DFT-LDA gives substitutional oxygen on the nitrogen site (O_{N}) (site 4 of 6) in Al3B5N8 (Cm) (1 out of 16) (remark: doubtful: it includes the strain energy of another functional's geometry) a substitutional energy of -0.44 eV.

SevenNet-0 (machine-learned potential) predicts that substitutional selenium on the chlorine site (Se_{Cl}) in Bi2ClLuO4 (P4/mmm) (1 out of 4) has a substitutional energy of 2.01 eV.

r²SCAN predicts that B substituting for N (next to 1 Hf, 1 Ti and 4 Zr) in HfZr2Ti2N5 (Cm) (1 in 15) has a substitutional energy of 2.63 eV.

PBE+D3 predicts that substitutional gallium on the cadmium site (Ga_{Cd}) in CdHg3Te4 (P-43m) (1 out of 4) (remark: doubtful: it includes the strain energy of another functional's geometry) has a substitutional energy of 0.28 eV.

PET-OMat-S (machine-learned potential) predicts that substitutional zinc on the copper site (Zn_{Cu}) in NiAs-type CuSn (P63/mmc) (1 out of 16) has a substitutional energy of 0.16 eV.

DFT-LDA predicts that substitutional nitrogen on the oxygen site (N_{O}) (next to 1 Si and 2 Sn) in O8SiSn3 (Cmmm) (1 out of 16) (remark: doubtful: it includes the strain energy of another functional's geometry) has a substitutional energy of 4.23 eV.

GGA-PBE gives substitutional nitrogen on the oxygen site (N_{O}) (site 2 of 4) in Ag2O7P2Pd (C2/c) (1 out of 14) (remark: doubtful) a substitutional energy of 3.96 eV.

RPBE+D3 predicts that substitutional selenium on the phosphorus site (Se_{P}) (next to 3 Al and 1 In) in AlAsIn2P2 (P3m1) (1 out of 8) (remark: doubtful: it includes the strain energy of another functional's geometry) has a substitutional energy of 0.34 eV.

PET-OMAD-S (machine-learned potential) gives substitutional mercury on the gallium site (Hg_{Ga}) in GaIrLi2 (F-43m) (1 out of 8) a substitutional energy of 1.28 eV.

GGA-PBEsol predicts that substitutional vanadium on the titanium site (site 1 of 2) in HfO8Ti3 (C222) (1 out of 9) has a substitutional energy of 2.65 eV.

vdW-DF-cx gives substitutional germanium on the antimony site (Ge_{Sb}) in hexagonal nickel antimonide (1 out of 16) (remark: doubtful: it includes the strain energy of another functional's geometry) a substitutional energy of 0.09 eV.

GGA-PBEsol predicts that substitutional antimony on the tin site (Sb_{Sn}) in copper zinc tin sulfide (I-42m) (1 out of 4) has a substitutional energy of 1.21 eV.

r²SCAN gives substitutional chlorine on the sulfur site (Cl_{S}) in rhodplumsite (Pb2Rh3S2) (1 out of 8) a substitutional energy of 0.41 eV.

MACE-MPA-0 (machine-learned potential) gives P substituting for S in Zn2SeS (P-4m2) (1 in 8) a substitutional energy of 1.38 eV.

PBE+D3 predicts that Sn substituting for Ge (next to 1 Ge and 3 Si) in Ge3Si3C2 (P3m1) (1 in 12) (remark: doubtful: it includes the strain energy of another functional's geometry) has a substitutional energy of 1.31 eV.

GGA-PBEsol gives Ta substituting for Zr in ZrTi2 (P-6m2) (1 in 12) a substitutional energy of 0.18 eV.

r²SCAN predicts that substitutional strontium on the rubidium site (Sr_{Rb}) in As3RbZn4 (P4/mmm) (1 out of 4) (remark: doubtful: it includes the strain energy of another functional's geometry) has a substitutional energy of -0.22 eV.

GGA-PBE gives substitutional nickel on the aluminum site (Ni_{Al}) (next to 6 Al and 6 Mg) in Al2Mg (Cmcm) (1 out of 24) a substitutional energy of -0.74 eV.

DFT-LDA gives substitutional aluminum on the hafnium site (Al_{Hf}) in hafnium monocarbide (P63/mmc) (1 out of 16) (remark: doubtful: it includes the strain energy of another functional's geometry) a substitutional energy of 2.83 eV.

GGA-PBEsol gives Ga substituting for Al (site 5 of 6) in Ti2NbMoAl12 (Pmmm) (1 in 24) a substitutional energy of -0.13 eV.

DFT-LDA predicts that As substituting for Se in Zn2TeSe (P-4m2) (1 in 8) (remark: doubtful: it includes the strain energy of another functional's geometry) has a substitutional energy of 1.63 eV.

PET-MAD-S 1.6 (machine-learned potential) predicts that substitutional potassium on the strontium site (K_{Sr}) in As2Cu4Sr (R-3m) (1 out of 4) has a substitutional energy of 1.39 eV.

optB88-vdW gives substitutional tantalum on the zirconium site (Ta_{Zr}) in O6Sr2TiZr (I4/m) (1 out of 4) (remark: doubtful: it includes the strain energy of another functional's geometry) a substitutional energy of 1.47 eV.

GGA-PBE predicts that Tl substituting for Cd in a sheet of CdI2 (1 in 12) has a substitutional energy of 0.93 eV.